When the (012) surface of Y2S3 (space group Fddd) is calculated with r2SCAN+rVV10, the surface formation energy is 0.8 J/m2. When ordered CsSr0.5Ca0.5I3(110) (space group P21/c) is calculated with r²SCAN, the surface formation energy is 0.2 J/m2. When the (10-10) surface of hcp Xe (space group P63/mmc) is calculated with r2SCAN+rVV10, the surface formation energy is 0.1 J/m2. We ran GGA-PBEsol on NbPd3(0001) (space group P63/mmc) and found that its surface formation energy is 1.9 J/m2. When the (001) surface of HfAl2 (space group I41/amd) is calculated with r²SCAN, the surface formation energy is 1.7 J/m2. When AuMoN2(10-13) (space group P63/mmc) is calculated with GGA-PBEsol, the surface formation energy is 2.1 J/m2. When Li6Ga5N7(0001) (space group R3m) is calculated with r²SCAN (remark: may be polar), the surface formation energy is 0.9 J/m2. When PdBi(10-11) (space group P63/mmc) is calculated with r2SCAN+rVV10, the surface formation energy is 1.0 J/m2. We ran r2SCAN+rVV10 on the (213) surface of AgCuI2 (space group I-42d) and found that its surface formation energy is 0.2 J/m2. When the (101) surface of ZrPt8Be4 (space group I4/mmm) is calculated with r²SCAN, the surface formation energy is 1.7 J/m2. When T2-MgAl2C2(0001) is calculated with r²SCAN, the surface formation energy is 1.4 J/m2. When Li3Ti3V5Co8Si8(001) (space group Pmm2) (no spin) is calculated with r²SCAN (remark: may be polar), the surface formation energy is 2.7 J/m2. When Ti5Ge4(021) (space group Pnma) is calculated with r²SCAN, the surface formation energy is 1.9 J/m2. When the (103) surface of Pt4AgAu (space group Cm) is calculated with r²SCAN, the surface formation energy is 1.4 J/m2. We ran r2SCAN+rVV10 on KBa7Sb3Te3(3-2-12) (space group R3) (remark: may be polar) and found that its surface formation energy is 0.6 J/m2. We ran r²SCAN on Y5Ni10Al2(001) (space group Imm2) (no spin) and found that its surface formation energy is 1.6 J/m2.